First-principles data

* Cu3Ta7O19 (P-1, no. 2), temperature: 300: DFT-HSE06 lattice thermal conductivity in its best direction at 300 K by the Boltzmann equation in HSE06 4.12 W/(m K), mean lattice thermal conductivity with one isotope of each element at 300 K by the Boltzmann equation in HSE06 3.45 W/(m K), share of the heat-carrying phonons' scattering that is by four-phonon collisions at 300 K by the Boltzmann equation in HSE06 10.5 %, free path beyond which half of the heat is carried at 300 K by the Boltzmann equation in HSE06 7.7 nm, lattice thermal conductivity along a at 300 K by the Boltzmann equation in HSE06 2.86 W/(m K), lattice thermal conductivity along b at 300 K by the Boltzmann equation in HSE06 3.20 W/(m K)
* BaFe2O4 (P21, no. 4), temperature: 300: DFT-HSE06 (remark: without scattering by spins) lattice thermal conductivity in its best direction at 300 K by the Boltzmann equation in HSE06 1.31 W/(m K), mean lattice thermal conductivity with one isotope of each element at 300 K by the Boltzmann equation in HSE06 1.25 W/(m K), lattice thermal conductivity along a at 300 K by the Boltzmann equation in HSE06 1.26 W/(m K), lattice thermal conductivity along b at 300 K by the Boltzmann equation in HSE06 1.20 W/(m K), lattice thermal conductivity along c at 300 K by the Boltzmann equation in HSE06 1.27 W/(m K)
* monazite NdVO4, temperature: 300: DFT-HSE06 lattice thermal conductivity in its best direction at 300 K by the Boltzmann equation in HSE06 2.24 W/(m K), mean lattice thermal conductivity with one isotope of each element at 300 K by the Boltzmann equation in HSE06 2.10 W/(m K), share of the heat-carrying phonons' scattering that is by four-phonon collisions at 300 K by the Boltzmann equation in HSE06 9.8 %, free path beyond which half of the heat is carried at 300 K by the Boltzmann equation in HSE06 9.1 nm, lattice thermal conductivity along a at 300 K by the Boltzmann equation in HSE06 1.89 W/(m K), lattice thermal conductivity along b at 300 K by the Boltzmann equation in HSE06 2.18 W/(m K)
* HfSnO4 (Cmmm, no. 65), temperature: 300: DFT-HSE06 lattice thermal conductivity in its best direction at 300 K by the Boltzmann equation in HSE06 48.54 W/(m K), mean lattice thermal conductivity with one isotope of each element at 300 K by the Boltzmann equation in HSE06 34.57 W/(m K), share of the heat-carrying phonons' scattering that is by four-phonon collisions at 300 K by the Boltzmann equation in HSE06 3.4 %, free path beyond which half of the heat is carried at 300 K by the Boltzmann equation in HSE06 78.1 nm, lattice thermal conductivity along a at 300 K by the Boltzmann equation in HSE06 27.89 W/(m K), lattice thermal conductivity along b at 300 K by the Boltzmann equation in HSE06 25.34 W/(m K)